[r2SCAN] a-In–Ga–Zn–O with cation ratio In:Ga:Zn = 3:2:1, O atom (bonded to 3 In and 1 Ga; 3.59 Å from the defect) at an O vacancy (charge 0; the missing O was bonded to 2 In and 1 Ga; nearest metals In at 1.7 Å, In at 1.8 Å, Ga at 2.4 Å, In at 3.0 Å and Ga at 3.4 Å) (remark: not checked against measurements; a learned potential made the glass; with the core hole its sign may differ): initial-state O 1s binding-energy shift (relative to its element's mean in the defect-free film) = -0.59 eV, initial-state O 1s binding-energy shift (relative to the same atom without the defect) = -0.29 eV
[r2SCAN] a-InZnO (In:Zn = 1:3), O atom (bonded to 1 In and 3 Zn; 3.92 Å from the defect) at interstitial H (charge -1; as H on metal; nearest metals Zn at 1.7 Å, Zn at 1.7 Å, In at 2.6 Å, Zn at 2.8 Å and Zn at 3.0 Å) (remark: not checked against measurements; a learned potential made the glass; usually not the lowest form at this charge; includes a lasting rearrangement of the glass; without the cell's charged background, about 0.2 eV higher per unit of positive charge; with the core hole its sign may differ): initial-state O 1s binding-energy shift (relative to its element's mean in the defect-free film) = 0.09 eV, initial-state O 1s binding-energy shift (relative to the same atom without the defect) = 0.08 eV
[r2SCAN] a-GaZnO (Ga:Zn = 1:5), O atom (bonded to 4 Zn; to 3 Zn without the defect; 2.48 Å from the defect) at interstitial H (charge +1; as a hydroxyl; nearest metals Zn at 2.4 Å, Zn at 2.6 Å, Zn at 2.6 Å, Zn at 2.6 Å and Zn at 2.7 Å) (remark: not checked against measurements; a learned potential made the glass; without the cell's charged background, about 0.2 eV higher per unit of positive charge; with the core hole its sign may differ): initial-state O 1s binding-energy shift (relative to its element's mean in the defect-free film) = -0.23 eV, initial-state O 1s binding-energy shift (relative to the same atom without the defect) = 0.49 eV
[r2SCAN] a-InGaZnO4 obtained at a quenching rate of 3 K ps⁻¹, O atom (neighbours Ga at 1.81 Å (which has 4 O), Ga at 1.89 Å (4 O), In at 2.15 Å (6 O)), no defects, quench #5 (remark: not checked against measurements; a learned potential made the glass): initial-state O 1s binding-energy shift (relative to its element's mean in the defect-free film) = 0.26 eV
[r2SCAN] a-In–Ga–Zn–O with cation ratio In:Ga:Zn = 1:3:2, O atom (bonded to 1 In, 1 Ga and 1 Zn; 3.40 Å from the defect) at an O vacancy holding one H (charge +1; as H on metal; the missing O was bonded to 2 In, 1 Ga and 1 Zn; nearest metals Ga at 1.7 Å, In at 2.1 Å, In at 2.6 Å, Zn at 2.6 Å and Ga at 3.7 Å) (remark: not checked against measurements; a learned potential made the glass; without the cell's charged background, about 0.2 eV higher per unit of positive charge; with the core hole its sign may differ): initial-state O 1s binding-energy shift (relative to its element's mean in the defect-free film) = -0.07 eV, initial-state O 1s binding-energy shift (relative to the same atom without the defect) = 0.09 eV
[r2SCAN] a-In–Ga–Zn–O with cation ratio In:Ga:Zn = 5:1:3, O atom (bonded to 3 In; 3.66 Å from the defect) at an O vacancy holding one H (charge -1; as H on metal; the missing O was bonded to 3 In and 1 Zn; nearest metals In at 1.9 Å, Zn at 2.3 Å, In at 2.3 Å, In at 2.5 Å and In at 3.7 Å) (remark: not checked against measurements; a learned potential made the glass; it may ionize in a larger cell; metals trap two of the electrons, and in HSE06 such forms are almost never as stable as charge +1; without the cell's charged background, about 0.2 eV higher per unit of positive charge; with the core hole its sign may differ): initial-state O 1s binding-energy shift (relative to its element's mean in the defect-free film) = -0.02 eV, initial-state O 1s binding-energy shift (relative to the same atom without the defect) = 0.14 eV
[r2SCAN] a-In–Ga–Zn–O with cation ratio In:Ga:Zn = 4:2:3, O atom (bonded to 2 In and 1 Ga; 2.79 Å from the defect) at interstitial H (charge -1; as H on metal; nearest metals In at 1.8 Å, Zn at 2.3 Å, In at 2.8 Å, Zn at 3.0 Å and Zn at 3.1 Å) (remark: not checked against measurements; a learned potential made the glass; usually not the lowest form at this charge; without the cell's charged background, about 0.2 eV higher per unit of positive charge; with the core hole its sign may differ): initial-state O 1s binding-energy shift (relative to its element's mean in the defect-free film) = -0.11 eV, initial-state O 1s binding-energy shift (relative to the same atom without the defect) = 0.10 eV
[r2SCAN] a-In–Ga–Zn–O with cation ratio In:Ga:Zn = 5:1:6, O atom (of a hydroxyl; neighbours In at 2.16 Å (which has 6 O), Zn at 2.16 Å (5 O), Zn at 2.18 Å (5 O); H at 0.966 Å; 0.97 Å from the defect) at interstitial H (charge +1; as a hydroxyl; nearest metals Zn at 2.6 Å, Zn at 2.6 Å, In at 2.6 Å, Zn at 2.8 Å and Zn at 2.8 Å) (remark: not checked against measurements; a learned potential made the glass; includes a lasting rearrangement of the glass; without the cell's charged background, about 0.2 eV higher per unit of positive charge; with the core hole its sign may differ): initial-state O 1s binding-energy shift (relative to its element's mean in the defect-free film) = 0.41 eV, initial-state O 1s binding-energy shift (relative to the same atom without the defect) = 0.85 eV
[r2SCAN] a-GaZnO (Ga:Zn = 2:1), O atom (bonded to 1 Ga and 2 Zn; 3.07 Å from the defect) at an O vacancy (charge 0; the missing O was bonded to 2 Ga and 1 Zn; nearest metals Ga at 1.5 Å, Ga at 1.7 Å, Zn at 2.2 Å, Ga at 3.2 Å and Ga at 3.3 Å) (remark: not checked against measurements; a learned potential made the glass; with the core hole its sign may differ): initial-state O 1s binding-energy shift (relative to its element's mean in the defect-free film) = -0.17 eV, initial-state O 1s binding-energy shift (relative to the same atom without the defect) = 0.28 eV
[r2SCAN] a-In–Ga–Zn–O with cation ratio In:Ga:Zn = 10:1:1, O atom (bonded to 4 In; 2.71 Å from the defect) at interstitial H (charge +1; as a hydroxyl; nearest metals Zn at 2.2 Å, In at 2.6 Å, In at 2.7 Å, In at 2.8 Å and In at 2.9 Å) (remark: not checked against measurements; a learned potential made the glass; without the cell's charged background, about 0.2 eV higher per unit of positive charge; with the core hole its sign may differ): initial-state O 1s binding-energy shift (relative to its element's mean in the defect-free film) = 0.03 eV, initial-state O 1s binding-energy shift (relative to the same atom without the defect) = 0.05 eV
[PBEsol on HSE06 geometries] amorphous Al2O3 film on amorphous InGaZnO4, model's only O atom bonded to two In, one Al and one Zn in the amorphous InGaZnO4 in a stack (remark: atoms' shifts narrowly missed their lab check; one small model of the interface): initial-state O 1s binding-energy shift (relative to the mean line inside the amorphous InGaZnO4) = -0.43 eV
[r2SCAN] amorphous In-Ga oxide (In:Ga = 1:1), O atom (bonded to 2 In and 1 Ga; to 2 In and 2 Ga without the defect; 2.64 Å from the defect) at an O vacancy (charge 0; the missing O was bonded to 4 In; nearest metals In at 1.7 Å, In at 2.1 Å, In at 2.5 Å, In at 2.6 Å and Ga at 3.8 Å) (remark: not checked against measurements; a learned potential made the glass; includes a lasting rearrangement of the glass; with the core hole its sign may differ): initial-state O 1s binding-energy shift (relative to its element's mean in the defect-free film) = 0.06 eV, initial-state O 1s binding-energy shift (relative to the same atom without the defect) = 0.13 eV
[r2SCAN] amorphous-phase In2O3, O atom (neighbours In at 2.08 Å (which has 5 O), In at 2.09 Å (6 O), In at 2.21 Å (5 O); 3.61 Å from the defect) at an O vacancy (charge 0; the missing O was bonded to 3 In; nearest metals In at 1.9 Å, In at 2.4 Å, In at 3.1 Å, In at 3.7 Å and In at 3.8 Å) (remark: not checked against measurements; a learned potential made the glass; the structure isn't a minimum in HSE06; it may ionize in a larger cell; includes a lasting rearrangement of the glass; with the core hole its sign may differ): initial-state O 1s binding-energy shift (relative to its element's mean in the defect-free film) = -0.24 eV, initial-state O 1s binding-energy shift (relative to the same atom without the defect) = -0.47 eV
[r2SCAN] a-In–Ga–Zn–O with cation ratio In:Ga:Zn = 2:1:2, O atom (bonded to 1 In, 2 Ga and 1 Zn; to 1 In and 2 Ga without the defect; 2.07 Å from the defect) at interstitial H (charge -1; as a hydroxyl; nearest metals Zn at 2.3 Å, In at 2.5 Å, Zn at 2.5 Å, In at 2.6 Å and Ga at 2.7 Å) (remark: not checked against measurements; a learned potential made the glass; it may ionize in a larger cell; metals trap two of the electrons, and in HSE06 such forms are almost never as stable as charge +1; includes a lasting rearrangement of the glass; without the cell's charged background, about 0.2 eV higher per unit of positive charge; with the core hole its sign may differ): initial-state O 1s binding-energy shift (relative to its element's mean in the defect-free film) = -0.47 eV, initial-state O 1s binding-energy shift (relative to the same atom without the defect) = -0.08 eV
[r2SCAN] a-InGaO (In:Ga = 1:5), O atom (bonded to 1 In and 2 Ga; 2.56 Å from the defect) at an O vacancy holding one H (charge +1; as H on metal; the missing O was bonded to 1 In and 3 Ga; nearest metals Ga at 2.0 Å, In at 2.3 Å, Ga at 2.4 Å, Ga at 2.9 Å and In at 3.6 Å) (remark: not checked against measurements; a learned potential made the glass; without the cell's charged background, about 0.2 eV higher per unit of positive charge; with the core hole its sign may differ): initial-state O 1s binding-energy shift (relative to its element's mean in the defect-free film) = 0.03 eV, initial-state O 1s binding-energy shift (relative to the same atom without the defect) = 0.09 eV
[r2SCAN] a-InZnO (In:Zn = 1:2), O atom (neighbours Zn at 1.91 Å (which has 3 O), Zn at 1.95 Å (4 O), Zn at 2.00 Å (4 O), Zn at 2.07 Å (5 O); 2.73 Å from the defect) at an O vacancy (charge 0; the missing O was bonded to 1 In and 3 Zn; nearest metals In at 1.9 Å, Zn at 2.0 Å, Zn at 2.5 Å, Zn at 2.6 Å and Zn at 3.3 Å) (remark: not checked against measurements; a learned potential made the glass; the structure isn't a minimum in HSE06; includes a lasting rearrangement of the glass; with the core hole its sign may differ): initial-state O 1s binding-energy shift (relative to its element's mean in the defect-free film) = 0.61 eV, initial-state O 1s binding-energy shift (relative to the same atom without the defect) = 0.64 eV
[r2SCAN] a-In–Ga–Zn–O with cation ratio In:Ga:Zn = 3:1:2, O atom (bonded to 1 In, 1 Ga and 2 Zn; 2.22 Å from the defect) at interstitial H (charge -1; as H on metal; nearest metals Zn at 1.8 Å, In at 1.8 Å, Ga at 2.3 Å, Zn at 2.6 Å and In at 3.5 Å) (remark: not checked against measurements; a learned potential made the glass; usually not the lowest form at this charge; without the cell's charged background, about 0.2 eV higher per unit of positive charge; with the core hole its sign may differ): initial-state O 1s binding-energy shift (relative to its element's mean in the defect-free film) = 0.48 eV, initial-state O 1s binding-energy shift (relative to the same atom without the defect) = -0.35 eV
[r2SCAN] a-In–Ga–Zn–O with cation ratio In:Ga:Zn = 4:1:1, O atom (bonded to 2 In, 1 Ga and 1 Zn; 3.23 Å from the defect) at an O vacancy (charge 0; the missing O was bonded to 1 In and 2 Ga; nearest metals Ga at 1.4 Å, In at 1.9 Å, Ga at 2.0 Å, In at 3.5 Å and In at 3.6 Å) (remark: not checked against measurements; a learned potential made the glass; with the core hole its sign may differ): initial-state O 1s binding-energy shift (relative to its element's mean in the defect-free film) = 0.59 eV, initial-state O 1s binding-energy shift (relative to the same atom without the defect) = 0.20 eV
[r2SCAN] a-InZnO (In:Zn = 5:1), O atom (bonded to 3 In; 3.50 Å from the defect) at an O vacancy holding one H (charge +1; as H on metal; the missing O was bonded to 3 In and 1 Zn; nearest metals In at 2.0 Å, Zn at 2.5 Å, In at 2.6 Å, In at 2.8 Å and In at 3.0 Å) (remark: not checked against measurements; a learned potential made the glass; without the cell's charged background, about 0.2 eV higher per unit of positive charge; with the core hole its sign may differ): initial-state O 1s binding-energy shift (relative to its element's mean in the defect-free film) = 0.53 eV, initial-state O 1s binding-energy shift (relative to the same atom without the defect) = 0.18 eV
[r2SCAN] a-GaZnO (Ga:Zn = 1:1), O atom (bonded to 1 Ga and 3 Zn; 3.94 Å from the defect) at interstitial H (charge +1; as a hydroxyl; nearest metals Zn at 2.3 Å, Zn at 2.4 Å, Zn at 2.5 Å, Zn at 2.8 Å and Zn at 3.2 Å) (remark: not checked against measurements; a learned potential made the glass; without the cell's charged background, about 0.2 eV higher per unit of positive charge; with the core hole its sign may differ): initial-state O 1s binding-energy shift (relative to its element's mean in the defect-free film) = 0.36 eV, initial-state O 1s binding-energy shift (relative to the same atom without the defect) = 0.16 eV
[r2SCAN] a-In–Ga–Zn–O with cation ratio In:Ga:Zn = 3:1:1, O atom (bonded to 3 In and 1 Zn; 2.69 Å from the defect) at an O vacancy (charge +2; the missing O was bonded to 3 In and 1 Ga; nearest metals Ga at 2.1 Å, In at 2.5 Å, In at 2.5 Å, In at 2.7 Å and In at 3.3 Å) (remark: not checked against measurements; a learned potential made the glass; without the cell's charged background, about 0.2 eV higher per unit of positive charge; with the core hole its sign may differ): initial-state O 1s binding-energy shift (relative to its element's mean in the defect-free film) = 0.55 eV, initial-state O 1s binding-energy shift (relative to the same atom without the defect) = 0.35 eV
[r2SCAN] amorphous Ga2O3, O atom (bonded to 3 Ga; 3.41 Å from the defect) at an O vacancy holding two H (charge 0; as two H on metals; the missing O was bonded to 3 Ga; nearest metals Ga at 1.6 Å, Ga at 1.8 Å, Ga at 2.7 Å, Ga at 2.8 Å and Ga at 3.4 Å) (remark: not checked against measurements; a learned potential made the glass; with the core hole its sign may differ): initial-state O 1s binding-energy shift (relative to its element's mean in the defect-free film) = 0.82 eV, initial-state O 1s binding-energy shift (relative to the same atom without the defect) = 0.45 eV
[r2SCAN] a-InZnO (In:Zn = 2:1), O atom (bonded to 4 In; 3.04 Å from the defect) at an O vacancy holding one H (charge +1; as H on metal; the missing O was bonded to 4 In; nearest metals In at 2.1 Å, In at 2.2 Å, In at 2.6 Å, In at 3.0 Å and In at 3.5 Å) (remark: not checked against measurements; a learned potential made the glass; without the cell's charged background, about 0.2 eV higher per unit of positive charge; with the core hole its sign may differ): initial-state O 1s binding-energy shift (relative to its element's mean in the defect-free film) = 0.08 eV, initial-state O 1s binding-energy shift (relative to the same atom without the defect) = 0.01 eV
[r2SCAN] amorphous In-Ga-Zn oxide (In:Ga:Zn = 2:3:1), O atom (bonded to 1 In and 2 Ga; 2.71 Å from the defect) at an O vacancy holding one H (charge +1; as H on metal; the missing O was bonded to 2 In and 1 Ga; nearest metals Ga at 1.7 Å, In at 2.1 Å, In at 3.3 Å, In at 3.5 Å and Ga at 3.6 Å) (remark: not checked against measurements; a learned potential made the glass; without the cell's charged background, about 0.2 eV higher per unit of positive charge; with the core hole its sign may differ): initial-state O 1s binding-energy shift (relative to its element's mean in the defect-free film) = 0.25 eV, initial-state O 1s binding-energy shift (relative to the same atom without the defect) = 0.09 eV
[r2SCAN] a-InGaO (In:Ga = 3:1), O atom (bonded to 1 In and 2 Ga; 2.94 Å from the defect) at interstitial H (charge -1; as a hydroxyl; nearest metals Ga at 2.4 Å, Ga at 2.5 Å, In at 2.7 Å, Ga at 2.8 Å and In at 3.0 Å) (remark: not checked against measurements; a learned potential made the glass; it may ionize in a larger cell; metals trap two of the electrons, and in HSE06 such forms are almost never as stable as charge +1; includes a lasting rearrangement of the glass; without the cell's charged background, about 0.2 eV higher per unit of positive charge; with the core hole its sign may differ): initial-state O 1s binding-energy shift (relative to its element's mean in the defect-free film) = 0.01 eV, initial-state O 1s binding-energy shift (relative to the same atom without the defect) = -0.06 eV
[r2SCAN] a-InZnO (In:Zn = 1:5), O atom (bonded to 1 In and 3 Zn; 3.15 Å from the defect) at interstitial H (charge +1; as a hydroxyl; nearest metals Zn at 2.5 Å, Zn at 2.5 Å, Zn at 2.6 Å, Zn at 2.7 Å and Zn at 2.8 Å) (remark: not checked against measurements; a learned potential made the glass; includes a lasting rearrangement of the glass; without the cell's charged background, about 0.2 eV higher per unit of positive charge; with the core hole its sign may differ): initial-state O 1s binding-energy shift (relative to its element's mean in the defect-free film) = 0.14 eV, initial-state O 1s binding-energy shift (relative to the same atom without the defect) = 0.13 eV
[r2SCAN] a-In–Ga–Zn–O with cation ratio In:Ga:Zn = 1:1:4, O atom (bonded to 1 Ga and 2 Zn; to 1 Ga and 3 Zn without the defect; 3.21 Å from the defect) at an O vacancy holding one H (charge -1; as H on metal; the missing O was bonded to 4 Zn; nearest metals Zn at 1.9 Å, Zn at 2.1 Å, Zn at 2.1 Å, Zn at 2.8 Å and Zn at 3.0 Å) (remark: not checked against measurements; a learned potential made the glass; it may ionize in a larger cell; metals trap two of the electrons, and in HSE06 such forms are almost never as stable as charge +1; without the cell's charged background, about 0.2 eV higher per unit of positive charge; with the core hole its sign may differ): initial-state O 1s binding-energy shift (relative to its element's mean in the defect-free film) = -0.65 eV, initial-state O 1s binding-energy shift (relative to the same atom without the defect) = -0.42 eV
[r2SCAN] a-InGaO (In:Ga = 1:2), O atom (bonded to 1 In and 2 Ga; 2.60 Å from the defect) at interstitial H (charge +1; as a hydroxyl; nearest metals Ga at 2.4 Å, Ga at 2.5 Å, In at 2.6 Å, In at 2.9 Å and In at 3.1 Å) (remark: not checked against measurements; a learned potential made the glass; without the cell's charged background, about 0.2 eV higher per unit of positive charge; with the core hole its sign may differ): initial-state O 1s binding-energy shift (relative to its element's mean in the defect-free film) = 0.12 eV, initial-state O 1s binding-energy shift (relative to the same atom without the defect) = -0.08 eV
[PBEsol on HSE06 geometries] amorphous Al2O3 film on amorphous InGaZn4O7, model's only O atom bonded to three In in the amorphous InGaZn4O7 in a stack (remark: atoms' shifts narrowly missed their lab check; one small model of the interface): initial-state O 1s binding-energy shift (relative to the mean line inside the amorphous InGaZn4O7) = -0.42 eV
[r2SCAN] amorphous In-Ga-Zn oxide (In:Ga:Zn = 1:4:1), O atom (bonded to 1 In, 1 Ga and 1 Zn; 3.10 Å from the defect) at an O vacancy (charge 0; the missing O was bonded to 3 Ga; nearest metals Ga at 1.4 Å, Ga at 1.6 Å, Ga at 2.1 Å, Ga at 2.8 Å and Ga at 3.4 Å) (remark: not checked against measurements; a learned potential made the glass; with the core hole its sign may differ): initial-state O 1s binding-energy shift (relative to its element's mean in the defect-free film) = -0.05 eV, initial-state O 1s binding-energy shift (relative to the same atom without the defect) = 0.16 eV
[r2SCAN] amorphous In-Ga-Zn oxide (In:Ga:Zn = 2:1:1), O atom (bonded to 2 In, 1 Ga and 1 Zn; 2.96 Å from the defect) at an O vacancy (charge 0; the missing O was bonded to 3 In and 1 Zn; nearest metals In at 1.8 Å, In at 2.0 Å, Zn at 2.1 Å, In at 2.6 Å and Ga at 3.3 Å) (remark: not checked against measurements; a learned potential made the glass; with the core hole its sign may differ): initial-state O 1s binding-energy shift (relative to its element's mean in the defect-free film) = -0.20 eV, initial-state O 1s binding-energy shift (relative to the same atom without the defect) = 0.17 eV
[r2SCAN] a-In–Ga–Zn–O with cation ratio In:Ga:Zn = 1:1:2, O atom (neighbours Zn at 1.88 Å (which has 3 O), In at 2.12 Å (5 O), In at 2.19 Å (5 O); 2.44 Å from the defect) at an O vacancy (charge +2; the missing O was bonded to 1 In and 3 Zn; nearest metals In at 2.1 Å, Zn at 2.3 Å, Zn at 2.5 Å, Zn at 2.8 Å and Ga at 3.4 Å) (remark: not checked against measurements; a learned potential made the glass; without the cell's charged background, about 0.2 eV higher per unit of positive charge; with the core hole its sign may differ): initial-state O 1s binding-energy shift (relative to its element's mean in the defect-free film) = -0.04 eV, initial-state O 1s binding-energy shift (relative to the same atom without the defect) = 0.60 eV